Simulation summary

Nb2Hf2CN3 [P4/mmm, tetragonal] / PBEsol+DMFT / maximum long-time d-shell magnetic moment in the paramagnetic phase 0.133 Bohr magnetons / maximum instantaneous local moment of a d shell 1.628 Bohr magnetons
Ti6V2CN3 [Cm], P substituting for N (site 2 of 3), 16.7% P / PBEsol+DMFT / maximum long-time d-shell magnetic moment in the paramagnetic phase 0.463 Bohr magnetons / maximum instantaneous local moment of a d shell 1.952 Bohr magnetons
nickel stannate [R3c, rhombohedral], Fe incorporated on the Ni sublattice, 1 out of 8 / PBEsol+DMFT / maximum long-time d-shell magnetic moment in the paramagnetic phase 3.827 Bohr magnetons / maximum instantaneous local moment of a d shell 3.849 Bohr magnetons
AlCo6Ta [P-6m2, hexagonal] / PBEsol+DMFT / maximum long-time d-shell magnetic moment in the paramagnetic phase 0.394 Bohr magnetons / maximum instantaneous local moment of a d shell 1.476 Bohr magnetons
Ru2Cr [C2/m, monoclinic], (001) slab, 12.0-Å-thick slab / PBEsol+DMFT / maximum long-time d-shell magnetic moment in the paramagnetic phase 1.938 Bohr magnetons / maximum instantaneous local moment of a d shell 2.811 Bohr magnetons / quasiparticle mass enhancement 1/Z 2.141
Ta2NbW5 [P2/m], Hf substituting for Ta (next to 2 Nb, 2 Ta and 4 W), 12.5% Hf / PBEsol+DMFT / maximum long-time d-shell magnetic moment in the paramagnetic phase 0.085 Bohr magnetons / maximum instantaneous local moment of a d shell 1.710 Bohr magnetons
Ti3VFe4 [P4/mmm], (110) surface, 4.1 Å film / PBEsol+DMFT / maximum long-time d-shell magnetic moment in the paramagnetic phase 0.332 Bohr magnetons / maximum instantaneous local moment of a d shell 1.879 Bohr magnetons / quasiparticle mass enhancement 1/Z 1.330
ordered W0.25Mo0.75 [Fm-3m, cubic], Re incorporated on the Mo sublattice (next to 8 Mo), 1 out of 24 / PBEsol+DMFT / maximum long-time d-shell magnetic moment in the paramagnetic phase 0.092 Bohr magnetons / maximum instantaneous local moment of a d shell 1.746 Bohr magnetons